When AlCp adsorbed on Al/Ru-terminated RuAl(110) is calculated with detailed balance with unit sticking on optB88-vdW//rev-vdW-DF2 (remark: the same calculation in rev-vdW-DF2 missed its lab check on binding energies; an adsorbate's ring lies on the surface, and has nearly left its metal), the log10 of the desorption rate constant in s⁻¹ (200 °C) is -11.8, the log10 of the desorption rate constant in s⁻¹ (300 °C) is -6.7 and the log10 of the desorption rate constant in s⁻¹ (400 °C) is -3.1.
When Rh(100) with adsorbed C2H4 is calculated with detailed balance with unit sticking on rev-vdW-DF2 (remark: this method missed its lab check on binding energies), the log10 of the desorption rate constant in s⁻¹ (200 °C) is 1.3, the log10 of the desorption rate constant in s⁻¹ (300 °C) is 3.9 and the log10 of the desorption rate constant in s⁻¹ (400 °C) is 5.6.
When AlFI2 adsorbed on Al-terminated Ni2Al3(10-11) is calculated with detailed balance with unit sticking on r2SCAN+rVV10//rev-vdW-DF2 (remark: the same calculation in rev-vdW-DF2 missed its lab check on binding energies), the log10 of the desorption rate constant in s⁻¹ (200 °C) is -12.9, the log10 of the desorption rate constant in s⁻¹ (300 °C) is -7.7 and the log10 of the desorption rate constant in s⁻¹ (400 °C) is -4.1.
When Al(C2H5)3 on Al/Cu-terminated θ-CuAl2(101) is calculated with detailed balance with unit sticking on rev-vdW-DF2 (remark: this method missed its lab check on binding energies; some starts fell apart, so it may be short-lived), the log10 of the desorption rate constant in s⁻¹ (200 °C) is 6.1, the log10 of the desorption rate constant in s⁻¹ (300 °C) is 8.1 and the log10 of the desorption rate constant in s⁻¹ (400 °C) is 9.5.
We ran detailed balance with unit sticking on rev-vdW-DF2 on Al(CH3CH(CH2)CH3)2Cl adsorbed on Al-terminated NiAl(100) (remark: this method missed its lab check on binding energies) and found that its log10 of the desorption rate constant in s⁻¹ (200 °C) is -5.5, its log10 of the desorption rate constant in s⁻¹ (300 °C) is -1.3 and its log10 of the desorption rate constant in s⁻¹ (400 °C) is 1.6.
When cyclo[CH2CH2CH2CH2CH2CH2CH2CH2] adsorbed on Al/Cu-terminated η2-CuAl(001) (axes b < c < a) is calculated with detailed balance with unit sticking on rev-vdW-DF2 (remark: this method missed its lab check on binding energies), the log10 of the desorption rate constant in s⁻¹ (200 °C) is 10.5, the log10 of the desorption rate constant in s⁻¹ (300 °C) is 11.5 and the log10 of the desorption rate constant in s⁻¹ (400 °C) is 12.1.
When SiCl3OC(CH3)(CHC(CH3)(O)) adsorbed on Ni/Si-terminated NiSi(010) (axes b < a < c) is calculated with detailed balance with unit sticking on optB88-vdW//rev-vdW-DF2 (remark: the same calculation in rev-vdW-DF2 missed its lab check on binding energies; a lower, chelated state may have been missed), the log10 of the desorption rate constant in s⁻¹ (200 °C) is -6.0, the log10 of the desorption rate constant in s⁻¹ (300 °C) is -1.5 and the log10 of the desorption rate constant in s⁻¹ (400 °C) is 1.7.
We ran detailed balance with unit sticking on rev-vdW-DF2 on adsorbed cyclo[CH2CH2CH2CH2CH2] on TiSi2(131) in the C54 structure with Si/Ti termination (lattice axes ordered a < b < c) (remark: this method missed its lab check on binding energies) and found that its log10 of the desorption rate constant in s⁻¹ (200 °C) is 8.9, its log10 of the desorption rate constant in s⁻¹ (300 °C) is 10.2 and its log10 of the desorption rate constant in s⁻¹ (400 °C) is 11.2.
When HI on Si/Ti-terminated Ti5Si3(0001) is calculated with detailed balance with unit sticking on optB88-vdW//rev-vdW-DF2 (remark: the same calculation in rev-vdW-DF2 missed its lab check on binding energies; the program warned about an electronic state; some starts fell apart, so it may be short-lived), the log10 of the desorption rate constant in s⁻¹ (200 °C) is 6.5, the log10 of the desorption rate constant in s⁻¹ (300 °C) is 8.0 and the log10 of the desorption rate constant in s⁻¹ (400 °C) is 9.0.
When surface-bound SiH3OCH3 on (210)-oriented HfSi (silicon termination, axial lengths b < c < a) is calculated with detailed balance with unit sticking on RPBE//rev-vdW-DF2 (remark: the same calculation in rev-vdW-DF2 missed its lab check on binding energies), the log10 of the desorption rate constant in s⁻¹ (200 °C) is 10.3, the log10 of the desorption rate constant in s⁻¹ (300 °C) is 11.5 and the log10 of the desorption rate constant in s⁻¹ (400 °C) is 12.4.
We ran detailed balance with unit sticking on optB88-vdW//rev-vdW-DF2 on W(C6H6)2 adsorbed on Si-terminated t-WSi2(112) (remark: the same calculation in rev-vdW-DF2 missed its lab check on binding energies) and found that its log10 of the desorption rate constant in s⁻¹ (200 °C) is 4.2.
We ran detailed balance with unit sticking on r2SCAN+rVV10//rev-vdW-DF2 on C2H6* on ScSi(010) (Sc/Si termination, cell with c < a < b) (remark: the same calculation in rev-vdW-DF2 missed its lab check on binding energies) and found that its log10 of the desorption rate constant in s⁻¹ (200 °C) is 10.7, its log10 of the desorption rate constant in s⁻¹ (300 °C) is 11.3 and its log10 of the desorption rate constant in s⁻¹ (400 °C) is 11.6.
When SiF2I2 adsorbed on Mo/Si-terminated tetragonal MoSi2(110) is calculated with detailed balance with unit sticking on rev-vdW-DF2 (remark: this method missed its lab check on binding energies), the log10 of the desorption rate constant in s⁻¹ (200 °C) is -5.4, the log10 of the desorption rate constant in s⁻¹ (300 °C) is -1.5 and the log10 of the desorption rate constant in s⁻¹ (400 °C) is 1.1.
We ran detailed balance with unit sticking on rev-vdW-DF2 on Co(tmeda)Cl2 adsorbed on Si-terminated CoSi2(111) (tmeda: tetramethylethylenediamine) (remark: this method missed its lab check on binding energies; some starts fell apart, so it may be short-lived) and found that its log10 of the desorption rate constant in s⁻¹ (200 °C) is -5.0, its log10 of the desorption rate constant in s⁻¹ (300 °C) is -0.8 and its log10 of the desorption rate constant in s⁻¹ (400 °C) is 2.1.
We ran detailed balance with unit sticking on rev-vdW-DF2 on Mo(C6H6)2 adsorbed on Mo(321) (remark: this method missed its lab check on binding energies; an adsorbate's ring lies on the surface, and has nearly left its metal) and found that its log10 of the desorption rate constant in s⁻¹ (200 °C) is -40.6, its log10 of the desorption rate constant in s⁻¹ (300 °C) is -30.6 and its log10 of the desorption rate constant in s⁻¹ (400 °C) is -23.5.
When CH3Br adspecies on the Si termination of Mo5Si3(110) is calculated with detailed balance with unit sticking on optB88-vdW//rev-vdW-DF2 (remark: the same calculation in rev-vdW-DF2 missed its lab check on binding energies), the log10 of the desorption rate constant in s⁻¹ (200 °C) is 9.4, the log10 of the desorption rate constant in s⁻¹ (300 °C) is 10.3 and the log10 of the desorption rate constant in s⁻¹ (400 °C) is 11.0.
We ran detailed balance with unit sticking on rev-vdW-DF2 on cyclo[CH2CH2CH2CHCH] on the Al-terminated D0₂₃-ZrAl3 (110) facet (remark: this method missed its lab check on binding energies) and found that its log10 of the desorption rate constant in s⁻¹ (200 °C) is 7.6, its log10 of the desorption rate constant in s⁻¹ (300 °C) is 9.3 and its log10 of the desorption rate constant in s⁻¹ (400 °C) is 10.5.
We ran detailed balance with unit sticking on rev-vdW-DF2 on Al(N(CH3)2)2(N,N'-dimethylacetamidinate) adsorbed on Al3Sc(111) with mixed Al–Sc termination (Me-amd: N,N'-dimethylacetamidinate) (remark: this method missed its lab check on binding energies) and found that its log10 of the desorption rate constant in s⁻¹ (200 °C) is 2.3.
When CH3Cl on Hf/N-terminated HfN(100) is calculated with detailed balance with unit sticking on optB88-vdW//rev-vdW-DF2 (remark: the same calculation in rev-vdW-DF2 missed its lab check on binding energies), the log10 of the desorption rate constant in s⁻¹ (200 °C) is 8.6, the log10 of the desorption rate constant in s⁻¹ (300 °C) is 9.6 and the log10 of the desorption rate constant in s⁻¹ (400 °C) is 10.3.
When Ir(100) with adsorbed O2 is calculated with detailed balance with unit sticking on rev-vdW-DF2 (remark: this method missed its lab check on binding energies), the log10 of the desorption rate constant in s⁻¹ (200 °C) is -4.0, the log10 of the desorption rate constant in s⁻¹ (300 °C) is -0.4 and the log10 of the desorption rate constant in s⁻¹ (400 °C) is 2.1.
We ran detailed balance with unit sticking on r2SCAN+rVV10//rev-vdW-DF2 on Mo((CH3)3CN)2(N(CH3)2)2 adsorbed on Si-terminated Mo3Si(110) (remark: the same calculation in rev-vdW-DF2 missed its lab check on binding energies) and found that its log10 of the desorption rate constant in s⁻¹ (200 °C) is -13.0, its log10 of the desorption rate constant in s⁻¹ (300 °C) is -6.6 and its log10 of the desorption rate constant in s⁻¹ (400 °C) is -2.1.